DFT results

crystal & system & theory & remark & result \\
\hline
HF-adsorbed Si(100) (θ = 0.8 HF/nm², clean starting surface: p(2×2), buckled dimers) & 1.18 nm² cell & r²SCAN+rVV10 & - & initial mean Bader charge of surface Si later bonded to 1 added F 0.32 e; mean net atomic charge (Bader) after modification, surface Si with 1 added F neighbours 0.87 e; avg. Si-Si back bond length, surface before modification, intact bonds, surface Si with 1 added F 2.370 Å; mean Si–Si back-bond length after modification, intact back bonds of surface Si bonded to 1 added F 2.375 Å \\
amorphous Si$_{3}$N$_{4}$ with surface densities of 4.3 NH$_{2}$ and 4.3 NH per nm² & reaction [C4H10O3Si]H* + HfCp(NMe2)3 → [C4H10O3Si]Hf(C5H5)(NMe2)2* + HNMe2 (HfCp(NMe2)3 = (cyclopentadienyl)tris(dimethylamido)hafnium) at a full inhibitor layer of butyltrihydroxysilane (bound by Si(nBu)(OH)3 + NH2* → SiC4H11O3* + NH3; 3.4 per nm²), less one molecule per cell,, 1.16 nm² cell, gas at 10 Pa & transition-state theory on ωB97M-V//r²SCAN+rVV10 & not checked against measurements; its edge-sharing tetrahedra may be unusually reactive; one patch of a glass that a learned potential made; the reference layer relaxed to a lower form; the slab has a lower form; with estimated vibrations & log10 of the net turnover frequency in s⁻¹ at 150 °C, neglecting competing reactions 4.1; log10 of the net turnover frequency in s⁻¹ at 250 °C, neglecting competing reactions 4.1; log10 of the net turnover frequency in s⁻¹ at 350 °C, neglecting competing reactions 4.0 \\